With HSE06+D3(BJ), we obtain for the Cl_{S} defect (site 2 of 3) in ordered WS1.5Se0.5 (P1) (site fraction 1/18) a theoretical width of the largest electronic gap close to EF of 1.225 eV and a theoretical occupied-unoccupied gap of 0.000 eV.

Calculations on the (11-20) BaNiSn2 surface (R-3m) (6.5 Å thick) with DFT (r2SCAN) yield a mean distance to the closest neighbouring atom of 2.816 Å, a vertical distance between the film's topmost and bottommost nuclei of 5.019 Å and a minimum distance between any two atoms of 2.546 Å.